LAK on r2SCAN geometries run on amorphous In-Ga oxide (In:Ga = 1:5), O atom (bonded to 1 In and 2 Ga; 2.77 Å from the defect) at interstitial H (charge +1; as a hydroxyl; nearest metals Ga at 2.5 Å, In at 2.6 Å, Ga at 2.6 Å, Ga at 2.7 Å and In at 2.8 Å) (remark: such values missed their lab check; a learned potential made the glass) finished: nuclear quadrupole coupling constant C_Q of ¹⁷O = 4.77 MHz
r2SCAN run on a-In-Ga-O (cation ratio In:Ga = 1:2), O atom (neighbours Ga at 1.79 Å (which has 4 O), Ga at 1.91 Å (5 O), In at 2.11 Å (5 O), In at 2.51 Å (6 O); 2.61 Å from the defect) at interstitial H (charge -1; as H on metal; nearest metals Ga at 1.6 Å, In at 2.5 Å, Ga at 2.7 Å, Ga at 2.8 Å and In at 3.5 Å) (remark: such values missed their lab check; a learned potential made the glass; usually not the lowest form at this charge; includes a lasting rearrangement of the glass) finished: nuclear quadrupole coupling constant C_Q of ¹⁷O = 3.00 MHz, electric-field-gradient (EFG) asymmetry η = 0.74
r2SCAN run on a-Ga-Zn-O (cation ratio Ga:Zn = 2:1), O atom (neighbours Ga at 1.84 Å (which has 4 O), Ga at 1.90 Å (4 O), Ga at 1.93 Å (4 O); 2.56 Å from the defect) at an O vacancy holding one H (charge +1; as H on metal; the missing O was bonded to 2 Ga and 1 Zn; nearest metals Ga at 1.9 Å, Zn at 2.0 Å, Ga at 2.5 Å, Ga at 2.5 Å and Zn at 3.5 Å) (remark: such values missed their lab check; a learned potential made the glass; includes a lasting rearrangement of the glass) finished: nuclear quadrupole coupling constant C_Q of ¹⁷O = 5.58 MHz, electric-field-gradient (EFG) asymmetry η = 0.03